First-principles data

Calculations on a pseudomorphic W film on Pd(111) with r2SCAN+rVV10 (remark: this method missed its lab check on wetting; the slab's magnetism may be an artefact) yield a per-atom energy of deposited monolayer 1 relative to the unstrained bulk metal (negative if the film wets the substrate) of 0.82 eV, an incremental formation energy per atom of layer 2 vs. unstrained bulk metal of 0.35 eV, an incremental formation energy per atom of layer 3 vs. unstrained bulk metal of 0.46 eV, a change in surface energy on adding the first monolayer, relative to the bulk metal of 2.01 J/m^2, a per-atom atomization energy of the first adsorbed monolayer, to free atoms and the bare substrate of 7.53 eV and a burial energy per atom of the first monolayer, below the substrate's top layer of -0.88 eV.
Calculations on pseudomorphic Re on Rh(110) with rev-vdW-DF2 (remark: the same calculation in r2SCAN+rVV10 missed its lab check on wetting) yield a per-atom energy of deposited monolayer 1 relative to the unstrained bulk metal (negative if the film wets the substrate) of 0.47 eV, an incremental formation energy per atom of layer 2 vs. unstrained bulk metal of 0.04 eV, an incremental formation energy per atom of layer 3 vs. unstrained bulk metal of -0.01 eV, a change in surface energy on adding the first monolayer, relative to the bulk metal of 0.74 J/m^2, a per-atom atomization energy of the first adsorbed monolayer, to free atoms and the bare substrate of 7.61 eV and a burial energy per atom of the first monolayer, below the substrate's top layer of -0.83 eV.
With rev-vdW-DF2, we obtain for a pseudomorphic Pd film on Ag(100) (remark: the same calculation in r2SCAN+rVV10 missed its lab check on wetting) a per-atom energy of deposited monolayer 1 relative to the unstrained bulk metal (negative if the film wets the substrate) of 0.31 eV, an incremental formation energy per atom of layer 2 vs. unstrained bulk metal of 0.07 eV, an incremental formation energy per atom of layer 3 vs. unstrained bulk metal of 0.02 eV, a change in surface energy on adding the first monolayer, relative to the bulk metal of 0.59 J/m^2, a per-atom atomization energy of the first adsorbed monolayer, to free atoms and the bare substrate of 3.71 eV and a burial energy per atom of the first monolayer, below the substrate's top layer of -0.45 eV.
Calculations on a pseudomorphic Re film on Mg(0001) with r2SCAN+rVV10 (remark: this method missed its lab check on wetting) yield a per-atom energy of deposited monolayer 1 relative to the unstrained bulk metal (negative if the film wets the substrate) of 3.35 eV, an incremental formation energy per atom of layer 2 vs. unstrained bulk metal of -0.37 eV, an incremental formation energy per atom of layer 3 vs. unstrained bulk metal of 1.01 eV, a change in surface energy on adding the first monolayer, relative to the bulk metal of 6.14 J/m^2, a per-atom atomization energy of the first adsorbed monolayer, to free atoms and the bare substrate of 4.61 eV and a burial energy per atom of the first monolayer, below the substrate's top layer of -1.37 eV.
Calculations on a pseudomorphic Re film on Ir(111) with RPBE (remark: the same calculation in r2SCAN+rVV10 missed its lab check on wetting) yield a per-atom energy of deposited monolayer 1 relative to the unstrained bulk metal (negative if the film wets the substrate) of 0.14 eV, an incremental formation energy per atom of layer 2 vs. unstrained bulk metal of -0.19 eV, an incremental formation energy per atom of layer 3 vs. unstrained bulk metal of -0.04 eV, a change in surface energy on adding the first monolayer, relative to the bulk metal of 0.34 J/m^2, a per-atom atomization energy of the first adsorbed monolayer, to free atoms and the bare substrate of 6.90 eV and a burial energy per atom of the first monolayer, below the substrate's top layer of -0.77 eV.
With RPBE, we obtain for a pseudomorphic Rh film on Al(100) (remark: the same calculation in r2SCAN+rVV10 missed its lab check on wetting) a per-atom energy of deposited monolayer 1 relative to the unstrained bulk metal (negative if the film wets the substrate) of -0.71 eV, an incremental formation energy per atom of layer 2 vs. unstrained bulk metal of 0.52 eV, an incremental formation energy per atom of layer 3 vs. unstrained bulk metal of -0.03 eV, a change in surface energy on adding the first monolayer, relative to the bulk metal of -1.37 J/m^2, a per-atom atomization energy of the first adsorbed monolayer, to free atoms and the bare substrate of 5.69 eV and a burial energy per atom of the first monolayer, below the substrate's top layer of -1.09 eV.
With RPBE, we obtain for a pseudomorphic Ir film on Rh(111) (remark: the same calculation in r2SCAN+rVV10 missed its lab check on wetting) a per-atom energy of deposited monolayer 1 relative to the unstrained bulk metal (negative if the film wets the substrate) of 0.06 eV, an incremental formation energy per atom of layer 2 vs. unstrained bulk metal of 0.02 eV, an incremental formation energy per atom of layer 3 vs. unstrained bulk metal of 0.00 eV, a change in surface energy on adding the first monolayer, relative to the bulk metal of 0.14 J/m^2, a per-atom atomization energy of the first adsorbed monolayer, to free atoms and the bare substrate of 6.47 eV and a burial energy per atom of the first monolayer, below the substrate's top layer of -0.09 eV.
With rev-vdW-DF2, we obtain for a pseudomorphic Ir film on the bare TaC(100) surface (remark: the same calculation in r2SCAN+rVV10 missed its lab check on wetting) a per-atom energy of deposited monolayer 1 relative to the unstrained bulk metal (negative if the film wets the substrate) of 0.92 eV, an incremental formation energy per atom of layer 2 vs. unstrained bulk metal of 0.75 eV, an incremental formation energy per atom of layer 3 vs. unstrained bulk metal of 0.17 eV, a change in surface energy on adding the first monolayer, relative to the bulk metal of 1.49 J/m^2 and a per-atom atomization energy of the first adsorbed monolayer, to free atoms and the bare substrate of 6.79 eV.
With RPBE, we obtain for pseudomorphic Os on Cu(100) (remark: the same calculation in r2SCAN+rVV10 missed its lab check on wetting) a per-atom energy of deposited monolayer 1 relative to the unstrained bulk metal (negative if the film wets the substrate) of 1.42 eV, an incremental formation energy per atom of layer 2 vs. unstrained bulk metal of 0.44 eV, an incremental formation energy per atom of layer 3 vs. unstrained bulk metal of 0.40 eV, a change in surface energy on adding the first monolayer, relative to the bulk metal of 3.38 J/m^2, a per-atom atomization energy of the first adsorbed monolayer, to free atoms and the bare substrate of 6.17 eV and a burial energy per atom of the first monolayer, below the substrate's top layer of -0.36 eV.
With PBEsol, we obtain for a pseudomorphic Al film on Pd(100) (remark: the same calculation in r2SCAN+rVV10 missed its lab check on wetting) a per-atom energy of deposited monolayer 1 relative to the unstrained bulk metal (negative if the film wets the substrate) of -1.29 eV, an incremental formation energy per atom of layer 2 vs. unstrained bulk metal of -0.22 eV, an incremental formation energy per atom of layer 3 vs. unstrained bulk metal of -0.01 eV, a change in surface energy on adding the first monolayer, relative to the bulk metal of -2.74 J/m^2, a per-atom atomization energy of the first adsorbed monolayer, to free atoms and the bare substrate of 5.09 eV and a burial energy per atom of the first monolayer, below the substrate's top layer of -1.21 eV.
With RPBE, we obtain for pseudomorphic Pd on V(110) (remark: the same calculation in r2SCAN+rVV10 missed its lab check on wetting; this method wrongly makes the bulk metal magnetic) a per-atom energy of deposited monolayer 1 relative to the unstrained bulk metal (negative if the film wets the substrate) of -0.91 eV, an incremental formation energy per atom of layer 2 vs. unstrained bulk metal of 0.17 eV, an incremental formation energy per atom of layer 3 vs. unstrained bulk metal of 0.16 eV and a change in surface energy on adding the first monolayer, relative to the bulk metal of -2.25 J/m^2.
With PBEsol, we obtain for a pseudomorphic Ti film on the bare TiC(100) surface (remark: the same calculation in r2SCAN+rVV10 missed its lab check on wetting) a per-atom energy of deposited monolayer 1 relative to the unstrained bulk metal (negative if the film wets the substrate) of 0.14 eV, an incremental formation energy per atom of layer 2 vs. unstrained bulk metal of -0.34 eV, an incremental formation energy per atom of layer 3 vs. unstrained bulk metal of 0.16 eV, a change in surface energy on adding the first monolayer, relative to the bulk metal of 0.24 J/m^2 and a per-atom atomization energy of the first adsorbed monolayer, to free atoms and the bare substrate of 5.68 eV.
With PBEsol, we obtain for a pseudomorphic Re film on W(110) (remark: the same calculation in r2SCAN+rVV10 missed its lab check on wetting) a per-atom energy of deposited monolayer 1 relative to the unstrained bulk metal (negative if the film wets the substrate) of 0.05 eV, an incremental formation energy per atom of layer 2 vs. unstrained bulk metal of 0.21 eV, an incremental formation energy per atom of layer 3 vs. unstrained bulk metal of 0.23 eV, a change in surface energy on adding the first monolayer, relative to the bulk metal of 0.13 J/m^2, a per-atom atomization energy of the first adsorbed monolayer, to free atoms and the bare substrate of 8.73 eV and a burial energy per atom of the first monolayer, below the substrate's top layer of 0.25 eV.
Calculations on a pseudomorphic Al film on Ta(110) with PBEsol (remark: the same calculation in r2SCAN+rVV10 missed its lab check on wetting) yield a per-atom energy of deposited monolayer 1 relative to the unstrained bulk metal (negative if the film wets the substrate) of -0.77 eV, an incremental formation energy per atom of layer 2 vs. unstrained bulk metal of -0.09 eV, an incremental formation energy per atom of layer 3 vs. unstrained bulk metal of 0.05 eV, a change in surface energy on adding the first monolayer, relative to the bulk metal of -1.62 J/m^2, a per-atom atomization energy of the first adsorbed monolayer, to free atoms and the bare substrate of 4.58 eV and a burial energy per atom of the first monolayer, below the substrate's top layer of 0.71 eV.
Calculations on a pseudomorphic Nb film on V(100) with r2SCAN+rVV10 (remark: this method missed its lab check on wetting; the slab's magnetism may be an artefact) yield a per-atom energy of deposited monolayer 1 relative to the unstrained bulk metal (negative if the film wets the substrate) of -0.11 eV, an incremental formation energy per atom of layer 2 vs. unstrained bulk metal of 0.46 eV, an incremental formation energy per atom of layer 3 vs. unstrained bulk metal of 0.19 eV, a change in surface energy on adding the first monolayer, relative to the bulk metal of -0.20 J/m^2, a per-atom atomization energy of the first adsorbed monolayer, to free atoms and the bare substrate of 6.87 eV and a burial energy per atom of the first monolayer, below the substrate's top layer of 0.47 eV.
Calculations on pseudomorphic V on fcc Co(100) with PBEsol (remark: the same calculation in r2SCAN+rVV10 missed its lab check on wetting) yield a per-atom energy of deposited monolayer 1 relative to the unstrained bulk metal (negative if the film wets the substrate) of 0.04 eV, an incremental formation energy per atom of layer 2 vs. unstrained bulk metal of -0.14 eV, a change in surface energy on adding the first monolayer, relative to the bulk metal of 0.11 J/m^2 and a burial energy per atom of the first monolayer, below the substrate's top layer of -0.23 eV.
Calculations on a pseudomorphic Zr film on Mo(100) with r2SCAN+rVV10 (remark: this method missed its lab check on wetting; the slab's magnetism may be an artefact) yield a per-atom energy of deposited monolayer 1 relative to the unstrained bulk metal (negative if the film wets the substrate) of -1.32 eV, an incremental formation energy per atom of layer 2 vs. unstrained bulk metal of 0.10 eV, an incremental formation energy per atom of layer 3 vs. unstrained bulk metal of 0.06 eV, a change in surface energy on adding the first monolayer, relative to the bulk metal of -2.15 J/m^2, a per-atom atomization energy of the first adsorbed monolayer, to free atoms and the bare substrate of 7.28 eV and a burial energy per atom of the first monolayer, below the substrate's top layer of 1.56 eV.
With r2SCAN+rVV10, we obtain for a pseudomorphic Os film on Nb(110) (remark: this method missed its lab check on wetting; a stack has a lower form in a 2×2 cell) a per-atom energy of deposited monolayer 1 relative to the unstrained bulk metal (negative if the film wets the substrate) of 0.47 eV, an incremental formation energy per atom of layer 2 vs. unstrained bulk metal of 0.94 eV, an incremental formation energy per atom of layer 3 vs. unstrained bulk metal of 0.59 eV, a change in surface energy on adding the first monolayer, relative to the bulk metal of 0.98 J/m^2, a per-atom atomization energy of the first adsorbed monolayer, to free atoms and the bare substrate of 8.09 eV and a burial energy per atom of the first monolayer, below the substrate's top layer of -0.40 eV.
Calculations on pseudomorphic Rh on Pd(111) with RPBE (remark: the same calculation in r2SCAN+rVV10 missed its lab check on wetting; the slab's magnetism may be an artefact) yield a per-atom energy of deposited monolayer 1 relative to the unstrained bulk metal (negative if the film wets the substrate) of 0.46 eV, an incremental formation energy per atom of layer 2 vs. unstrained bulk metal of 0.04 eV, an incremental formation energy per atom of layer 3 vs. unstrained bulk metal of -0.02 eV, a change in surface energy on adding the first monolayer, relative to the bulk metal of 1.07 J/m^2, a per-atom atomization energy of the first adsorbed monolayer, to free atoms and the bare substrate of 4.53 eV and a burial energy per atom of the first monolayer, below the substrate's top layer of -0.27 eV.
With r2SCAN+rVV10, we obtain for pseudomorphic Ni on Os(0001) (remark: this method missed its lab check on wetting) a per-atom energy of deposited monolayer 1 relative to the unstrained bulk metal (negative if the film wets the substrate) of -0.08 eV, an incremental formation energy per atom of layer 2 vs. unstrained bulk metal of 0.22 eV, an incremental formation energy per atom of layer 3 vs. unstrained bulk metal of 0.23 eV, a change in surface energy on adding the first monolayer, relative to the bulk metal of -0.20 J/m^2, a per-atom atomization energy of the first adsorbed monolayer, to free atoms and the bare substrate of 4.93 eV and a burial energy per atom of the first monolayer, below the substrate's top layer of 0.67 eV.
Calculations on pseudomorphic Au on bare TaC(100) with PBEsol (remark: the same calculation in r2SCAN+rVV10 missed its lab check on wetting) yield a per-atom energy of deposited monolayer 1 relative to the unstrained bulk metal (negative if the film wets the substrate) of 0.73 eV, an incremental formation energy per atom of layer 2 vs. unstrained bulk metal of -0.34 eV, an incremental formation energy per atom of layer 3 vs. unstrained bulk metal of -0.01 eV, a change in surface energy on adding the first monolayer, relative to the bulk metal of 1.18 J/m^2 and a per-atom atomization energy of the first adsorbed monolayer, to free atoms and the bare substrate of 3.00 eV.
With PBEsol, we obtain for Hf grown pseudomorphically on clean TiN(111) with Ti termination (remark: the same calculation in r2SCAN+rVV10 missed its lab check on wetting; the slab's magnetism may be an artefact) a per-atom energy of deposited monolayer 1 relative to the unstrained bulk metal (negative if the film wets the substrate) of -0.07 eV, an incremental formation energy per atom of layer 2 vs. unstrained bulk metal of 0.09 eV, an incremental formation energy per atom of layer 3 vs. unstrained bulk metal of 0.11 eV, a change in surface energy on adding the first monolayer, relative to the bulk metal of -0.14 J/m^2 and a per-atom atomization energy of the first adsorbed monolayer, to free atoms and the bare substrate of 7.13 eV.
With PBEsol, we obtain for pseudomorphic Nb on bare TiN(100) (remark: the same calculation in r2SCAN+rVV10 missed its lab check on wetting) a per-atom energy of deposited monolayer 1 relative to the unstrained bulk metal (negative if the film wets the substrate) of 0.73 eV, an incremental formation energy per atom of layer 2 vs. unstrained bulk metal of 0.21 eV, an incremental formation energy per atom of layer 3 vs. unstrained bulk metal of 0.21 eV and a change in surface energy on adding the first monolayer, relative to the bulk metal of 1.30 J/m^2.
With PBEsol, we obtain for a pseudomorphic Ni film on Mo(100) (remark: the same calculation in r2SCAN+rVV10 missed its lab check on wetting) a per-atom energy of deposited monolayer 1 relative to the unstrained bulk metal (negative if the film wets the substrate) of -0.41 eV, an incremental formation energy per atom of layer 2 vs. unstrained bulk metal of -0.04 eV, an incremental formation energy per atom of layer 3 vs. unstrained bulk metal of 0.44 eV, a change in surface energy on adding the first monolayer, relative to the bulk metal of -0.67 J/m^2, a per-atom atomization energy of the first adsorbed monolayer, to free atoms and the bare substrate of 5.87 eV and a burial energy per atom of the first monolayer, below the substrate's top layer of 0.73 eV.